First-principles data

Compound & Space group & System & Functional & Remark & Result \\
\hline
Al$_7$Sb$_5$As$_2$ & R3m, #160 & - & DFT-r2SCAN & - & a-axis lattice constant 4.272 Å; c 73.31 Å; calculated density 4.073 g/cm³; average nearest-neighbor distance 2.586 Å; shortest Sb nearest-neighbour distance 2.640 Å; maximum distance from Sb to its first-shell neighbors 2.671 Å \\
CH4N2Te & P21212 & - & TASK & doubtful & directionally averaged hole effective mass (harmonic mean) 1.093 m0 \\
SnHfSe$_4$ & P-3m1, #164 & under biaxial strain of +1% in the (0001) plane & r²SCAN+D3(BJ) & without LO-TO splitting & highest phonon wavenumber at q = 0 (without LO–TO splitting) 259 cm⁻¹ \\
WSe$_2$ & P-6m2, #187 & external pressure of 4 GPa & DFT (LDA) & - & m$_e$* 0.45 m0 \\
CrRb$_3$Te$_4$ & I-43m, #217 & under biaxial strain of -1.5% in the (001) plane & DFT-PBEsol & - & net magnetic moment μ 0.12 μB/atom \\
PbGe2Cl6 & C2/m & -2% uniaxial strain along [100] & DFT-HSE06 & - & calculated bandgap energy 3.71 eV \\
FrCsPtH2 & P4/nmm & - & DD-r²SCANH & - & calculated bandgap energy 2.70 eV \\
PdNiRh$_4$Zr$_2$ & Cmmm, #65 & - & DFT-r2SCAN & - & formation enthalpy -0.69 eV/atom \\